crystal & symmetry & system & functional & remark & result \\
\hline
Si3N4 on the polar faces of Al0.25Ga0.75N & - & Ga atom (bonded to 3 N at 1.87 Å; 2.4 Å from the defect's centre; 5.7 Å into the Al0.25Ga0.75N from the interface at the metal face (0001) of Al0.25Ga0.75N) at an N vacancy (charge +3; 5.8 Å into the Al0.25Ga0.75N from the interface at the N face (000-1) of Al0.25Ga0.75N) in a stack & HSE06 & one small model of the interface & q$_{IAO}$(Ga) in the ground state 0.89 e \\
monoclinic hafnium oxide & P2$_1$/c, #14 & H$_{i}$-O$_{i}$, total spin moment of 1 μB in the +2 charge state and 0 μB in the +1 charge state, with a metastable structure in the +2 charge state & HSE06 & the pair isn't bound at some charges; one charge is only metastable; from an extrapolated curve; such values missed their lab check & reorganisation energy λ for q = +1, starting at the q = +2 equilibrium geometry 1.18 eV; Huang–Rhys factor on the q = +1 potential energy surface, starting from the q = +2 structure 35 \\
Zr2Si & I4/mcm & Zr-Si divacancy & RPBE & not checked against measurements; its lowest form is 2 × Si vacancy plus Si on Zr's site & association energy for 2 × Si vacancy and Si on Zr's site (> 0 is attractive) 1.63 eV \\
Mg-Ti co-doped wurtzite AlN with 8.33% Mg and 8.33% Ti on the cation sites & - & film orientation (0001), biaxial strain +2%, one Al$_{40}$Mg$_4$Ti$_4$N$_{48}$ SQS, switching path: uniform, via layered hexagonal & PBEsol & the same calculation in r2SCAN+rVV10 missed its lab check; real films switch at far lower fields & homogeneous-switching coercive field from the path's steepest slope, forward 17.5 MV/cm; intrinsic coercive field from the maximum slope of the switching path, backward 16.5 MV/cm \\
SiH$_3$Cl on Mo$_3$Si(110) with Si termination and an I precoverage of 5.9 per nm² & - & supercell area of 1.35 nm² & RPBE//rev-vdW-DF2 & the same calculation in rev-vdW-DF2 missed its lab check on clean surfaces & surface binding energy of the adsorbate, E$_b$ (negative if bound) 0.11 eV \\
second intermediate in the aqueous cleavage of the Si-O bond of Si(NH2)3-OSiH3 (a cluster model of silicon oxynitride) by two HF & - & 3 further explicit waters, etchant at 1 mol/L, its parts already together, associative path; at this point: adduct & B3LYP-D4/C-PCM & - & Si–O(leaving group) distance 1.642 Å; interatomic distance between Si and F in the new bond 1.651 Å; angle between the newly bound group and the leaving group at the reaction center 115 ° \\
P2O5-SiO2 glass with an atomic ratio Si:P of 8:1 (model composition Si$_{32}$P$_4$O$_{74}$) & - & reaction P=O + H2 → P(H)-OH of one molecule with one P=O bond, one typical site, bond length 1.45 Å, first shell of attacked P: O at 1.45, 1.57, 1.57, 1.58 Å, first shell of double-bonded O: 1 P & r2SCAN+rVV10 & not checked against measurements; the glass is a bond-switching model & energy of the molecular precursor state relative to the gas-phase molecule plus the empty glass -0.11 eV \\
amorphous InGaZnO4 of low density (4.75 g/cm³) & - & In atom (bonded to 5 O; 3.28 Å from the defect) at an O vacancy holding one H (charge -1; as H on metal; the missing O was bonded to 3 In; nearest metals In at 1.7 Å, In at 1.7 Å, In at 2.2 Å, Zn at 3.1 Å and Zn at 3.3 Å) & r2SCAN & such values missed their lab check, which had only other elements; a learned potential made the glass; it may ionize in a larger cell; metals trap two of the electrons, and in HSE06 such forms are almost never as stable as charge +1 & ¹¹⁵In NMR quadrupolar coupling parameter C_Q -181 MHz; η (EFG) 0.70 \\